Crystal	Symmetry	System	Functional	Remark	Thermopower at 600 K for a doping level of 1e+18 cm⁻³ [μV/K]	Thermopower at 600 K for a doping level of 1e+19 cm⁻³ [μV/K]	Thermopower at 600 K for a doping level of 1e+20 cm⁻³ [μV/K]	Thermopower at 600 K for a doping level of 1e+21 cm⁻³ [μV/K]
Dy2O2(SO4)	C2/c	holes	DFT-HSE06	-	826	628	429	230
ordered W₀.₅Mo₀.₅S₂	No. 164	conduction electrons	r2SCAN+SOC	The undoped crystal's own electrons and holes change the coefficient by 10 μV/K or more up to 10¹⁸ per cm³ at 900 K, and the second set's often at heavier doping and lower temperature too. Those values hang on the gap, and on giving electrons and holes the same relaxation time. r2SCAN usually makes a gap too narrow. HSE06 gives these bands a gap of 1.33 eV	-689	-491	-296	-117